Simulation summary

Q: What does CCSD(T)//PBE0-D3(BJ) give for the gas-phase reaction AlMe2(nPr) → AlHMe2 + propene (remark: not checked against measurements)?
A: The reaction enthalpy at 298 K is 107.0 kJ/mol.